rVV10 predicts that Cr2Ga2Se5 (P-3m1) has an electronic DOS in a window of about ±0.2 eV centered on the Fermi energy of 0.456 states/eV per atom, a maximum local spin moment of 3.542 Bohr magnetons, a MAE per atom (> 0 for easy axis) of 0.055 meV atom⁻¹, a Ku of 0.379 MJ/m³, an orbital moment m_orb of the most strongly magnetic element of 0.000 Bohr magnetons and a Voigt–Reuss–Hill shear modulus of 18.16 GPa.
BEEF-vdW gives Ba2WCuO6 (I4/mmm, #139) an electronic DOS in a window of about ±0.2 eV centered on the Fermi energy of 0.094 states/eV per atom, a spin polarization P close to the Fermi level of -10.92 % and a maximum local spin moment of 0.604 Bohr magnetons.
GGA-PBEsol gives Ta2Cr3 (I4/mmm, #139) an electronic DOS in a window of about ±0.2 eV centered on the Fermi energy of 0.683 states/eV per atom.
GGA-PBEsol predicts that Ta5W4Ni (P4/mmm, #123) has an electronic DOS in a window of about ±0.2 eV centered on the Fermi energy of 0.833 states/eV per atom, a Voigt–Reuss–Hill shear modulus of 76.22 GPa, a VRH Young's modulus of 207.7 GPa, a second-order elastic constant C11 of 369.7 GPa, a second-order elastic constant C12 of 211.3 GPa and a second-order elastic constant C13 of 182.4 GPa.
HSE predicts that Cu2Cd2SSe3 (Cmmm, #65) has an electronic DOS in a window of about ±0.2 eV centered on the Fermi energy of 0.343 states/eV per atom.
revTPSS predicts that Fe2Sn (P-3m1, #164) has an electronic DOS in a window of about ±0.2 eV centered on the Fermi energy of 0.598 states/eV per atom, an average Fermi velocity of 4.891 10⁵ m/s, a spin polarization P close to the Fermi level of -43.48 % and a maximum local spin moment of 2.481 Bohr magnetons.
WC predicts that Ag2CoAl3 (P4/mmm) has an electronic DOS in a window of about ±0.2 eV centered on the Fermi energy of 0.343 states/eV per atom, a spin polarization P close to the Fermi level of -23.49 % and a maximum local spin moment of 0.515 Bohr magnetons.
DFT-LDA predicts that ScNbRuIn (P4mm, #99) has an electronic DOS in a window of about ±0.2 eV centered on the Fermi energy of 0.829 states/eV per atom and an average Fermi velocity of 2.261 10⁵ m/s.
GGA-PBEsol gives silicon ditelluride (I-42d, #122) (external pressure of 6 GPa) an electronic DOS in a window of about ±0.2 eV centered on the Fermi energy of 0.159 states/eV per atom.
DFT-LDA gives TaCu (P4/nmm, #129) an electronic DOS in a window of about ±0.2 eV centered on the Fermi energy of 0.770 states/eV per atom and an average Fermi velocity of 4.515 10⁵ m/s.
r²SCAN predicts that Rh4Ni2In2BC (I4/mmm, #139) has an electronic DOS in a window of about ±0.2 eV centered on the Fermi energy of 0.446 states/eV per atom.
r²SCAN predicts that Hf2RuIr (Fm-3m, #225) has an electronic DOS in a window of about ±0.2 eV centered on the Fermi energy of 0.841 states/eV per atom, an average Fermi velocity of 4.132 10⁵ m/s, a second-order elastic constant C11 of 183.3 GPa, a second-order elastic constant C12 of 228.7 GPa and a second-order elastic constant C44 of 82.21 GPa.
BEEF-vdW predicts that WP (I41/amd) has an electronic DOS in a window of about ±0.2 eV centered on the Fermi energy of 0.564 states/eV per atom.
r²SCAN predicts that K2TiN2 (P-3m1, #164) has an electronic DOS in a window of about ±0.2 eV centered on the Fermi energy of 0.456 states/eV per atom.
DFT-LDA predicts that W2Co3Ag3 (Amm2) (at 7.5 GPa) has an electronic DOS in a window of about ±0.2 eV centered on the Fermi energy of 0.961 states/eV per atom.
GGA-PBEsol gives FeCo4Sn5 (P4/mmm, #123) (at the lattice parameters of FeCo4Ga5) an electronic DOS in a window of about ±0.2 eV centered on the Fermi energy of 0.770 states/eV per atom.
BLYP predicts that LaIrAs (I41md) (remark: doubtful: the average over energy may be far from the value at the Fermi level itself, and can even change the other way) has an electronic DOS in a window of about ±0.2 eV centered on the Fermi energy of 0.576 states/eV per atom.
r²SCAN gives niobium dicarbide (P6/mmm, #191) (at the lattice parameters of NbB2) an electronic DOS in a window of about ±0.2 eV centered on the Fermi energy of 0.494 states/eV per atom and an average Fermi velocity of 7.837 10⁵ m/s.
GGA-PBEsol gives CaPdPO6 (P312, #149) ((0001) biaxial strain, ε∥ = -3.6%, ε⊥ = 0) (remark: doubtful: the average over energy may be far from the value at the Fermi level itself, and can even change the other way) an electronic DOS in a window of about ±0.2 eV centered on the Fermi energy of 0.670 states/eV per atom.
r2SCAN+rVV10 gives MnRuBr6 (C2/m, #12) ((010) biaxial strain, ε∥ = -2.4%, ε⊥ = 0) an electronic DOS in a window of about ±0.2 eV centered on the Fermi energy of 0.396 states/eV per atom, a spin polarization P close to the Fermi level of -15.99 %, a maximum local spin moment of 4.343 Bohr magnetons, a strain energy of 7.836 meV atom⁻¹ and a mean in-plane stress (negative in compression) of -1.957 GPa.
HISS predicts that Ni3Sb2 (Ibam, #72) ((001) biaxial strain, ε∥ = +2%, ε⊥ = 0) has an electronic DOS in a window of about ±0.2 eV centered on the Fermi energy of 0.304 states/eV per atom, a strain energy of 10.33 meV atom⁻¹ and a mean in-plane stress (negative in compression) of 5.105 GPa.
rev-vdW-DF2 predicts that CaLaIrZn (Amm2, #38) (under uniaxial strain of -2.25% in the [001] direction, other dimensions fixed) has an electronic DOS in a window of about ±0.2 eV centered on the Fermi energy of 0.677 states/eV per atom and an average Fermi velocity of 3.641 10⁵ m/s.
GGA-PBEsol predicts that PtCuZn4 (C2/m, #12) has an electronic DOS in a window of about ±0.2 eV centered on the Fermi energy of 0.300 states/eV per atom.
v2-sregTM predicts that Nb5Pd (P4/mmm, #123) has an electronic DOS in a window of about ±0.2 eV centered on the Fermi energy of 1.081 states/eV per atom.